Simulation summary

ωB97X-D3(BJ) gives gaseous SiMe2(NHtBu)⁻ (singlet, anion of: (tert-butylamido)dimethylsilicon) a zero-point energy of 5.730 eV.
ωB97X-D3(BJ) gives gaseous RuMe(CO)⁻ (triplet, anion of: carbonyl(methyl)ruthenium) (remark: a ground state's spin is unsure) a zero-point energy of 1.108 eV and a highest harmonic wavenumber of 3008 cm-1.